formula; symmetry; system; theory; remark; result
Ru(chd) adsorbed on Ru(10-15) precovered with 11.8 O per nm²; -; 1.35 nm² cell, chd: 1,3-cyclohexadiene; rev-vdW-DF2; "the layer rearranges into a higher form than its reference, and a lower one may exist; the search may have missed a lower arrangement of the layer"; "Bader charge on the adsorbate (net) 0.67 e; change in work function due to adsorption -1.14 eV; maximum harmonic vibrational wavenumber of the adsorbate 3103 1/cm"
4H-silicon carbide; -; Mg-for-Si substitution adjacent to a vanadium-for-Si substitution, 4H polytype, charge 0, spin 1/2, on the hexagonal site of Si and the quasi-cubic site of Si, about C1 symmetry, nucleus: Si with 4 C at 1.85 to 1.89 Å, 1.85 Å from the atom with the most spin, the higher in isotropic coupling's size of 2 such; PBEsol on HSE06 geometries; -; integrated spin magnetization in the atom's Voronoi volume 0.010 electrons
electron-impact ionization of Sc(tBu)Cl2 in the gas phase with cleavage to tBu⁺ + neutral ScCl2, leaving 2 free electrons; -; -; ωB97M-V//ωB97X-D3(BJ); "not checked against measurements; unsure, as CCSD(T) disagrees"; thermodynamic energy threshold E_thr at 0 K 9.19 eV
second transition state in the aqueous cleavage of the Ge-Si bond of Ge(SiH3)2(OH)-SiH3 (a cluster model of SiGe) by F⁻ with NH4⁺; -; "3 further explicit waters, etchant at 1 mol/L, its parts already together, direct path with no adduct; at this point: H transfer"; ωB97M-V/SMD//B3LYP-D4; -; "charge of the central Ge in Knizia's intrinsic atomic orbital scheme 0.86 e; leaving Si atom charge (IAO) -0.03 e"
zinc-blende ZnS; F-43m; Br migration by the interstitial mechanism, path: the lowest for long-range travel, charge +1; PBEsol; not checked against measurements; "migration barrier E_m 0.77 eV; activation volume for migration (positive when the barrier increases with pressure) -1.5 Å^3; dE_m/dε for in-plane biaxial strain, (001) plane (ε > 0 in tension, min. over orientations) -26 meV/%; rate of change of the diffusion barrier with equibiaxial tensile strain in the (001) plane, highest value over orientations 68 meV/%; lower limit over orientations of the slope of hopping barrier versus tensile strain, uniaxial loading along [110] -16 meV/%; upper limit over orientations of the slope of hopping barrier versus tensile strain, uniaxial loading along [110] 37 meV/%"
gaseous PH(hmds); -; name: (bis(trimethylsilyl)amido)hydridophosphorus; ωB97M-V//ωB97X-D3(BJ); not checked against measurements; first adiabatic ionization energy 6.36 eV
(CH3)2NNH2* dissociation into N(CH3)2* and NH2* on Cl-precovered Mo(110) (8.0 Cl/nm²); -; 1.12 nm² cell; rev-vdW-DF2; "the barrier may be too high, as the path starts above the reactants' lowest state; the layer rearranges into a higher form than its reference, and a lower one may exist"; "transition-state N–N bond length for the bond being broken 1.84 Å; ν_imag of the transition state (magnitude, slab frozen) 500 1/cm; net QTAIM charge on the adsorbate in the transition state -0.16 e; E_ZPE(TS) − E_ZPE(IS) -0.08 eV"
atomic Cl adsorbed on Si-terminated tetragonal WSi2(112) precovered with 4.8 I per nm²; -; 1.24 nm² cell; rev-vdW-DF2; "this method missed its lab check on clean surfaces; the surface itself rearranges; the layer rearranges into a higher form than its reference, and a lower one may exist"; "adsorption energy, with more negative values meaning stronger binding -2.84 eV; ΔE_ads relative to the clean surface (positive = weaker adsorption) 0.98 eV"
zinc-blende gallium(III) arsenide; -; Se(As)–v(As) center, net spin 0 μB at charge 0 and 1 μB at charge -1; HSE06; "one charge is never the lowest (negative U); the same atoms are lower as another defect; it has rearranged away from the named sites"; "(0/-1) charge transition level above the VBM 0.88 eV; (0/-1) charge transition level below the CBM 0.47 eV"
fluorinated m-HfO2(-111) slab with F coverage of 18.3 nm⁻²; -; one impact of a neutral 25 eV He atom, incident along the normal, aimed at a point 0.1 Å from the highest Hf atom, on a line that passes 0.54 Å from F 1.8 Å above the top and 0.10 Å from Hf at the top, slab at 0 K, depths below the host's highest atom, negative above it; r2SCAN molecular dynamics; one trajectory, not a mean; E_kin of the slab at 89.2 fs 2.89 eV
fluorine-terminated m-HfO2(-111) with a F surface density of 18.3 nm⁻²; -; "reaction Hf* + 4 F* + 2 N2H4(g) → Hf vacancy + HfF4(N2H4)2(g) at a top Hf atom (originally bonded to 6 F; already out on the surface, 6.3 Å from its lattice site), in a rebuilt form of the surface, 1.31 nm² cell"; RPBE//r2SCAN+rVV10; "not checked against measurements; the surface has many rebuilt forms, and lower ones may exist; the surface is metastable, as it has a lower form"; ΔE_overall per atom removed -0.42 eV
amorphous TeO2; -; reaction Te-O + NH3 → Te-NH2 + H-O of one molecule with one Te-O bond, mean over 3 typical bonds; rev-vdW-DF2 on r2SCAN+rVV10 geometries; "the same calculation in r2SCAN+rVV10 missed its lab check on reaction energies; a learned potential made the glass; many such bonds gave no path; at some sites the attacked bond doesn't fully break; at some sites the search may have missed a lower form"; E(product) − E(empty glass) − E(free molecule) 1.02 eV
Cl* on Si-terminated NbSi2(10-12); -; 1.0 Cl atoms/nm², most stable site; r2SCAN+rVV10 on rescaled rev-vdW-DF2 geometries; "the same calculation in rev-vdW-DF2 missed its lab check on pure metals; a host atom moved far off its site"; chemisorption energy of Cl relative to HCl(g) − ½ H2(g), negative if exothermic -1.42 eV
wurtzite AlN; P63mc; S on N's site, charge 0, spin 1/2, about Cs symmetry, nucleus: N with 4 Al at 1.85 to 1.90 Å, 3.29 Å from the atom with the most spin; r2SCAN on HSE06 geometries; in a test radical the isotropic part was over 25% off the all-electron value; "a_iso(¹⁴N) 33.5 MHz; ¹⁴N dipolar HFCC A_dip (A∥ = A_iso + 2A_dip) 2.11 MHz"
hexagonal vanadium aluminum carbide; P63/mmc; Cr(i); RPBE on r2SCAN geometries; -; Cr magnetic moment 0.44 μ_B
amorphous Ga-Zn-O with Ga:Zn = 2:1; -; "Zn atom (bonded to 4 O; 3.70 Å from the defect) at an O vacancy (charge 0; the missing O was bonded to 3 Ga; nearest metals Ga at 1.4 Å, Ga at 2.2 Å, Ga at 2.8 Å, Zn at 3.3 Å and Ga at 3.3 Å)"; HSE06 on r2SCAN geometries; "such values missed their lab check; a learned potential made the glass"; ⁶⁷Zn quadrupolar coupling constant C_Q -17.0 MHz
O vacancy with added NH near the interface of nitrided SiO2 on the polar faces of 4H-SiC; -; 0.9 Å into the amorphous SiO2 from interface 1, the Si face, (0001), of 4H-SiC against nitrided SiO2; r2SCAN; "one site in one model; the passivant doesn't stay bonded at the defect; includes a wider rearrangement of the stack; its rebonding leaves an atom further out short of a bond; not checked against measurements"; "binding energy with respect to a gas-phase NH radical, positive when bound, with charge q = +2 before and after 7.81 eV; binding energy with respect to a gas-phase NH radical, positive when bound, with charge q = +1 before and after 7.25 eV; binding energy (positive if bound) relative to a free NH radical (Fermi level at the VBM of 4H-SiC) 7.55 eV"
In-Ga-Zn oxide (amorphous, 3:1:1 metal atomic ratio); -; Zn atom (bonded to 4 O at 1.96 to 2.11 Å), defect-free, quenched sample 7; r2SCAN with semicore states; "such values missed their lab check; a learned potential made the glass"; ⁶⁷Zn quadrupolar coupling constant C_Q 23.1 MHz
gas-phase insertion TaH3Cp2 + GeH2 → TaH2(GeH3)Cp2; -; -; PBE0-D3(BJ)//ωB97X-D3(BJ); the same calculation in ωB97M-V missed its lab check on transition metals' reaction enthalpies; heat of reaction ΔH at 298 K -226.3 kJ mol⁻¹
reactant complex of the gas-phase protolysis Ru(EtCp)(dmpd) + HCOOH → Ru(HCOO)(dmpd) + EtCpH; -; "singlet; EtCpH: 1-ethylcyclopentadiene, dmpd: 2,4-dimethylpentadienyl"; ωB97X-D3(BJ); -; "Ru-C bond length (bond that breaks during the reaction) 2.17 Å; Mayer bond order of the reaction's scissile Ru–C bond 2.28; H-O bond length (bond that breaks during the reaction) 0.99 Å; Mayer bond order of the reaction's scissile H–O bond 0.86; Ru–O distance (bond formed in the reaction) 3.51 Å; bond order (Mayer) of the Ru–O bond formed on going from reactants to products 0.00"
orthorhombic Sb2Se3; Pnma; interstitial Cl, in the growth that favours it most, with chemical potentials relative to the elements of -1.25 eV for Cl; r2SCAN+rVV10 with HSE06 band edges; "a lower state may be missing; not converged with the cell's size; not checked against measurements"; "defect formation energy ΔH_D,q (q = +2, E_F = E_V) 0.41 eV; defect formation energy ΔH_D,q (q = -1, E_F = E_V) 1.83 eV; energy of defect formation with the Fermi level at the gap centre 1.13 eV"
gaseous Ag(allyl); -; name: (allyl)silver; binary-encounter-Bethe (BEB) theory on G0W0 levels//ωB97X-D3(BJ); not checked against measurements; "electron-impact ionisation rate coefficient for Maxwellian electrons at kT = 2 eV 8.8e-16 m³/s; electron-impact ionisation rate coefficient for Maxwellian electrons at kT = 3 eV 5.1e-15 m³/s; electron-impact ionisation rate coefficient for Maxwellian electrons at kT = 5 eV 2.6e-14 m³/s; electron-impact ionisation rate coefficient for Maxwellian electrons at kT = 10 eV 1.2e-13 m³/s"
orthorhombic titanium monosilicide; Pnma; W dissolved, rich limits set by the pure elements or spontaneous vacancies, ignoring other compounds; PBEsol on r2SCAN geometries; "not checked against measurements; this route is in doubt"; "activation energy for interstitial diffusion at equilibrium under Ti-rich conditions, referenced to the most stable site 5.31 eV; activation energy for interstitial diffusion at equilibrium under Si-rich conditions, referenced to the most stable site 7.02 eV"
cubic nickel disilicide; Fm-3m; O(i), under 1 bar of O2, if no compound forms; r2SCAN; "not checked against measurements; beyond the dilute limit, so only a formal value"; "base-10 logarithm of the solid solubility of oxygen at 100 °C in atoms per matrix atom 9.2; base-10 logarithm of the solid solubility of oxygen at 400 °C in atoms per matrix atom 3.3; base-10 logarithm of the solid solubility of oxygen at 800 °C in atoms per matrix atom 0.6"
In-Ga-Zn oxide (amorphous, 1:2:1 metal atomic ratio); -; "O atom (bonded to 2 Ga and 1 Zn; 2.65 Å from the defect) at an O vacancy (charge +2; the missing O was bonded to 1 In and 2 Ga; nearest metals Ga at 2.0 Å, In at 2.4 Å, Ga at 3.0 Å, Ga at 3.1 Å and Ga at 3.2 Å)"; r2SCAN; "such values missed their lab check; a learned potential made the glass"; "¹⁷O quadrupolar coupling constant C_Q 4.91 MHz; electric field gradient asymmetry parameter 0.42"
amorphous ZrO2 on amorphous SiO2; -; "O atom (bonded to 3 Zr at 1.96 to 2.18 Å; 3.3 Å from the defect's centre; 1.5 Å into the amorphous ZrO2 from the interface) at an O vacancy (charge +1; spin moment 1 μB; 2.8 Å into the amorphous ZrO2 from the interface) in a stack"; HSE06 ΔSCF; "atoms' shifts narrowly missed their lab check; one small model of the interface; the mean of any spin-split line; includes a wider rearrangement of the stack; atoms move off their sites"; XPS binding-energy shift of O 1s from the same atom's defect-free value 0.71 eV
Zn-substituted SrZrO3 perovskite (1 Zn replacing Zr, 1 O vacancy, 8-f.u. cell); -; lowest arrangement found, stress-free, space group P1, pseudocubic axes a ≤ b ≤ c; LDA; not checked against measurements; "lattice parameter along the a axis 4.039 Å; lattice parameter b 4.041 Å; lattice parameter c 4.047 Å; unit-cell volume per formula unit (V/Z) 66.03 Å^3; mean octahedron–anion–octahedron bond angle 154.8 degrees; largest absolute difference between a cell angle and 90° 0.4 degrees"
MoC; P-6m2; Ir migration by the vacancy mechanism, on C's site, paired with a vacancy of C; r2SCAN; "not checked against measurements; may not be converged with the cell's size; the host rearranges differently round the pair and the lone vacancy"; solute–vacancy binding energy (positive = attractive) 1.22 eV
gas-phase dissociation Fe(C2Me2)(CO)4 → Fe(CO)4 + MeC≡CMe; -; C2Me2: 2-butyne; r2SCAN-D4//ωB97X-D3(BJ); "not checked against measurements; the double hybrid and the other functionals disagree; a ground state's spin is unsure"; dissociation energy at 0 K 1.27 eV
P-for-Mo substitution in a freestanding 2H-phase MoS2 monolayer; -; -; r2SCAN+rVV10 + SOC; such values missed their lab check; "(+1/0) charge transition level above the VBM 0.07 eV; (+1/0) charge transition level below the CBM 1.66 eV; defect level ε(+1/0) with respect to the vacuum level -6.06 eV; (0/-1) charge transition level above the VBM 0.97 eV; (0/-1) charge transition level below the CBM 0.76 eV; defect level ε(0/-1) with respect to the vacuum level -5.16 eV"
thermal ALD of TiN on N/Ti-terminated TiN(100) from Ti(N(CH3)2)3Cp, then N2H4; -; doses: 10 Pa for 2 s then 100 Pa for 10 s, with 5 s purges; a mean-field microkinetic model on optB88-vdW//rev-vdW-DF2 (worse than guessing on published processes); "this model missed its lab check; the model lacks some of a nitride's states, so a lack of growth may be false; growth from the precursor alone may be false; the model has no sink for the precursor's carbon, so any that stays limits growth; unlimited, CVD-like growth from an endless supply of gas, with solid C favoured"; "net growth per cycle of nitrogen at a deposition temperature of 400 °C 1.3 atoms/nm²; net growth per cycle of titanium at a deposition temperature of 400 °C 1.3 atoms/nm²"
bare β-Ga2O3(010); -; ordered monolayer of the alcohol C8H18O (R-OH → RO* + H*, R = octyl, H* on a surface anion), 4.37 molecules per nm², 3 per cell; optB88-vdW on rev-vdW-DF2 geometries; "not checked against measurements; the uncoated surface has a lower, rebuilt form"; monolayer formation energy per molecule from the uncoated substrate and the vapor (negative values favorable) -2.69 eV